DFT results

Zr5TaN6 in C2/m, (131) surface, ending in Zr5TaN6 over Zr5TaN6 by r2SCAN meta-GGA => surface relaxation Δz of the outer N atoms (relative to the slab center, outward positive) 0.09 Å, surface relaxation Δz of the outer Zr atoms (relative to the slab center, outward positive) -0.11 Å, surface relaxation Δz of the outer Ta atoms (relative to the slab center, outward positive) -0.23 Å
MgV₃O₇ in Pnma, (110) facet, top layer O, then V and 2 O by r2SCAN+U => surface relaxation Δz of the outer O atoms (relative to the slab center, outward positive) -0.07 Å
Sr₅(PO₄)₃F in P6₃/m, (0001) facet, top layer half a layer of Sr, then 3 O by r2SCAN meta-GGA => surface relaxation Δz of the outer Sr atoms (relative to the slab center, outward positive) -0.22 Å
NdZn₂ in Imma, (011) facet, top layer NdZn, then Zn by r2SCAN meta-GGA => surface relaxation Δz of the outer Zn atoms (relative to the slab center, outward positive) -0.22 Å, surface relaxation Δz of the outer Nd atoms (relative to the slab center, outward positive) 0.00 Å
ordered GeTe₀.₈₇₅Se₀.₁₂₅ in R3m, (112̄0) facet, top layer half a layer of Ge₂Te₄, then Ge by r2SCAN+rVV10 => surface relaxation Δz of the outer Ge atoms (relative to the slab center, outward positive) -0.29 Å, surface relaxation Δz of the outer Te atoms (relative to the slab center, outward positive) 0.00 Å
cubic K₂TeCl₆, (311) facet, top layer Cl (out of KCl₃), then KCl₂ (out of KCl₃) and Te by r2SCAN+rVV10 => surface relaxation Δz of the outer Cl atoms (relative to the slab center, outward positive) -0.08 Å
Na₂AgAs in Cmcm, (001) facet, top layer half a layer of Na₂As, then Ag by r2SCAN meta-GGA => surface relaxation Δz of the outer As atoms (relative to the slab center, outward positive) 0.43 Å
Ti₂Co₆B in Fm3̄m, (110) facet, top layer 2 Co, then Ti₂Co₂B by r2SCAN meta-GGA => surface relaxation Δz of the outer Co atoms (relative to the slab center, outward positive) -0.15 Å
rutile PdO₂, (001) facet, top layer PdO₂, then PdO₂ by r2SCAN meta-GGA => surface relaxation Δz of the outer Pd atoms (relative to the slab center, outward positive) -0.07 Å, surface relaxation Δz of the outer O atoms (relative to the slab center, outward positive) 0.04 Å
Mn3Si in Pmmn, (010) surface, ending in half a plane of Mn over MnSi by r2SCAN meta-GGA => surface relaxation Δz of the outer Mn atoms (relative to the slab center, outward positive) 0.07 Å
KNaPrNbO₅ in P4/nmm, (101) facet, top layer Na, then 2 O by r2SCAN meta-GGA => surface relaxation Δz of the outer Na atoms (relative to the slab center, outward positive) -0.20 Å
Zr₃Rh₇Si₄ in C2/m, (112) facet, top layer RhSi₂, then Rh by r2SCAN meta-GGA => surface relaxation Δz of the outer Si atoms (relative to the slab center, outward positive) -0.08 Å, surface relaxation Δz of the outer Rh atoms (relative to the slab center, outward positive) -0.19 Å